Computed values

Formula & System & Theory & Remark & Activation barrier (from the start of the path) [eV] & Transition-state energy (relative to the separated reactants) [eV] \\
\hline
SiO2(101) (α-cristobalite, 4.9 single silanols/nm²) & reaction O-H* + BCl3 + NH3 → O-BCl2* + NH3·HCl (first ligand exchange), 1.63 nm² cell & HSE06-D3(BJ)//r²SCAN+rVV10 with a ωB97M-V cluster correction & r2SCAN+rVV10 missed its lab check on barriers; a higher saddle may lie on the way; the saddle covers only a later part of the step & 0.19 & -2.29 \\